Calculated properties

With LDA, we obtain for TiHfO4 (100) (C2/m) (15.1-Å-thick slab) an ionization energy of 6.32 eV.
With PBEsol, we obtain for the (100) surface of KZnBi (P4/nmm) (4.7 Å film) a surface formation energy of 0.31 J/m².
Calculations on a neutral C monovacancy (VC) in Sc2CSe (R3m) (28-atom supercell, elemental reference states) with PW91 (remark: doubtful: it includes the strain energy of another functional's geometry) yield a formation energy of 0.79 eV.
With PBE, we obtain for TiGe2O6 (001) (C2) (11.7-Å-thick slab) an ionization energy of 8.39 eV.
Calculations on η-Pd2Zr4O with SevenNet-l3i5 (machine-learned potential) yield a formation energy from the elements of -1.15 eV atom⁻¹.
With SevenNet-0 (machine-learned potential), we obtain for Ti2GeO6 (C2) a VRH shear modulus G of 16.55 GPa, a Young's modulus (Voigt–Reuss–Hill average) of 37.74 GPa, a largest normal-mode wavenumber at the simulation cell's Brillouin-zone center of 946.1 cm-1, an E_mix (ref. GeO2 and TiO2, both P3221) of -8.831 meV per atom, a VRH Poisson's ratio of 0.140 and a longitudinal wave velocity of the polycrystalline aggregate of 3.861 km/s.
With PBE, we obtain for Zn replacing Co (ZnCo) (site 3 of 3) in Co7Fe9 (Pm-3m) (substituted fraction x = 1/14) a cell length a of 5.717 angstrom, a ⟨dNN⟩ (dopant site, 8-fold coordination) of 2.510 angstrom and a relative change in volume per atom of 0.504 %.
With vdW-DF-C09, we obtain for ZrHf2Se6 (C2/m) a formation energy from the elements of -1.41 eV atom⁻¹.
With PBEsol, we obtain for AlGaO3 (11-20) (R-3) (9.8-Å-thick slab) an average nearest-neighbor distance ⟨dNN⟩ of 1.853 angstrom, a slab thickness between the outermost nuclei of 9.324 angstrom and a shortest interatomic distance of 1.757 angstrom.
Calculations on the (100) surface of VRh2Sn (I4/mmm) (4.0 Å film) with r2SCAN yield a calculated bandgap of 0.00 eV.
Calculations on a sheet of MoWSe2Te2 (Pm) (1L nanosheet) with PBE+D3(BJ) yield an ionization energy of 4.87 eV.
Calculations on the (10-11) surface of K3P (P63/mmc) (8.9 Å film) with PET-OMat-S (machine-learned potential) yield a surface formation energy of 0.22 J/m².
With SCAN, we obtain for Si replacing N (SiN) in Al6C3N2 (R-3m) (substituted fraction x = 1/6) (remark: doubtful: the moment doesn't fit the electron count, so bands are partly filled on this k-mesh) a cell spin magnetic moment of 0.761 μ_B and a maximum local spin moment of 0.096 μ_B.
With RPBE, we obtain for the (001) surface plane of osbornite (TiN) (8.5-Å-thick slab) a work function φ of 2.58 eV. As measured, TiN (Fm-3m) has a work function of 3.75 eV.
Calculations on InScY2F12 (I-42m) with PBEsol yield a formation energy from the elements of -3.64 eV atom⁻¹.
With PBEsol+D3(BJ), we obtain for N substituting for O (next to 2 Ga) in InGaO3 (R32) (1 in 24) a cell spin magnetic moment of 1 μ_B and a maximum local spin moment of 0.651 μ_B.
With PET-OMat-S (machine-learned potential), we obtain for a neutral In monovacancy (VIn) (site 2 of 2) in AlIn2Sc3N6 (P3m1) (36-atom supercell, elemental reference states) a formation energy of 6.12 eV.
With revPBE+D3(BJ), we obtain for Si2CGe (11-20) (R3m) (10.0-Å-thick slab) a calculated bandgap of 0.00 eV.
Calculations on the (110) surface of YbH2 (Pnma) (4.4 Å film) with MACE-MPA-0+D3(BJ) (machine-learned potential) yield a surface formation energy of 1.28 J/m².
With SevenNet-0 (machine-learned potential), we obtain for In2ScGaAl4O12 (P1) a formation energy from the elements of -2.47 eV atom⁻¹.
Calculations on a sheet of BiSbSeTe2 (P2_1/m) (2-layer stack) with PBE+D3(BJ) yield a CBM depth below vacuum of 4.47 eV.
With PET-OMat-S (machine-learned potential), we obtain for Al5Cu3Ir (010) (Imm2) (13.0-Å-thick slab) a surface formation energy of 1.12 J/m².
Calculations on a neutral Mg monovacancy (VMg) (site 1 of 2) in SnMg2GeO6 (R3) (40-atom simulation cell) with PBE yield a mean outward NN displacement Δr around the defect of 0.121 angstrom and a greatest distance moved by any host atom of 0.218 angstrom.
With PET-OMAD-S (machine-learned potential), we obtain for In substituting for Li in NaLiHg (P-6m2) (1 in 12) a substitution energy E_sub of -0.12 eV.
With PBE, we obtain for CsKCl2 (P4/mmm) a largest normal-mode wavenumber at the simulation cell's Brillouin-zone center of 137.2 cm-1 and an E_mix (ref. KCl and CsCl, both Fm-3m) of 36.91 meV per atom.
Calculations on a neutral P monovacancy (VP) (next to 4 Al) in Al4GaInP6 (C222) (24-atom supercell, elemental reference states) with rSCAN (remark: doubtful: it includes the strain energy of another functional's geometry) yield a formation energy of 4.56 eV.
With PBE, we obtain for CrTiSe2 (11-20) (P-3m1) (7.1-Å-thick slab) a net magnetization of 1.02 Bohr magnetons per atom.
Calculations on La2YAl3O9 (P-3m1) with PBE yield a V/N of 10.8 Å³/atom.
Calculations on Al2NiCo (110) (P4/mmm) (6.1-Å-thick slab) with MEAM (force field) yield a surface formation energy of 1.49 J/m².
With r2SCAN, we obtain for a neutral N interstitial in Pt2Y (Fd-3m) (24-atom cell, Y-rich) (remark: doubtful: it includes the strain energy of another functional's geometry) a formation energy of 1.41 eV.
Calculations on NiCo2Si6 (10-10) (P-3m1) (13.1-Å-thick slab) with PBE yield an average DOS within approximately ±0.2 eV of the Fermi level of 0.369 states/eV per atom.
Calculations on a neutral Al vacancy in LaAlO3 (I4/mcm) (40-atom cell) with PBE yield a cell spin magnetic moment of 2.999 μ_B and a maximum local spin moment of 0.203 μ_B.